ωB97X-D3(BJ) predicts that gaseous c-C3F6⁺ (doublet, rearranged, cation of: hexafluorocyclopropane) has a shortest C-F distance of 1.268 Å and a shortest C-C distance of 1.514 Å.
ωB97X-D3(BJ) gives gaseous CHF2CHF2⁻ (doublet, in loosely held pieces, anion of: 1,1,2,2-tetrafluoroethane) (remark: the ion is at best metastable) a shortest C-F distance of 1.359 Å, a shortest C-H distance of 1.092 Å and a C-C distance of 1.466 Å.
ωB97X-D3(BJ) predicts that gaseous CHF2O⁺ (singlet, rearranged, cation of: difluoromethoxy radical) has a shortest C-F distance of 1.257 Å, a C-H distance of 1.894 Å and a C-O distance of 1.248 Å.
ωB97X-D3(BJ) predicts that gaseous c-C3F6O⁻ (doublet, rearranged, anion of: hexafluoropropylene oxide) has a shortest C-F distance of 1.339 Å, a shortest C-C distance of 1.498 Å and a shortest C-O distance of 1.231 Å.
PBE0-D3(BJ) predicts that gaseous Hhfac (Hhfac: hexafluoroacetylacetone (enol), hfac: hexafluoroacetylacetonate) has a shortest C-F distance of 1.320 Å and a longest C-F distance of 1.34 Å.
ωB97X-D3(BJ) gives gaseous CHF2CN⁻ (doublet, much stretched, anion of: difluoroacetonitrile) (remark: the ion is at best metastable) a shortest C-F distance of 1.356 Å, a shortest C-H distance of 1.076 Å, a C-C distance of 1.392 Å and a shortest C-N distance of 1.168 Å.